Calculated properties

formula & system & method & remark & optical hole mass with E$_F$ shifted rigidly in the undoped host bands to give the same hole count [mₑ] & unscreened plasma frequency ħω_p (rigid-band model of the undoped host, same hole density) [eV] \\
\hline
heavily silicon-doped BP (F-43m, 1.3×10²¹ dopant atoms/cm³ on 3.12% of the phosphorus sites) & periodic neutral impurities, r2SCAN lattice of the undoped host, spin-orbit coupling neglected & LAK on r2SCAN geometries & the same calculation in HSE06 missed its lab check & 0.419 & 2.10 \\
heavily Ga-doped Si$_3$Ge (P-4m2) with 1.56% substitution on the Ge sublattice (1.9×10²⁰ cm⁻³) & periodically doped ordered alloy, neutral impurities, r2SCAN cell parameters from before doping, excluding SOC & DFT-r2SCAN & the same calculation in HSE06 missed its lab check & 0.315 & 0.908 \\
BP (F-43m) with Ge on 6.25% of the P sites (2.7×10²¹ cm⁻³) & periodic array of neutral dopants, at the undoped r2SCAN lattice, no spin-orbit coupling & HSE06 on r2SCAN geometries & this method missed its lab check & 0.442 & 2.89 \\
GaP (F-43m) with C on 1.56% of the P sites (3.9×10²⁰ cm⁻³) & periodic array of neutral dopants, at the undoped r2SCAN lattice, no spin-orbit coupling & LAK on r2SCAN geometries & the same calculation in HSE06 missed its lab check & 0.473 & 1.06 \\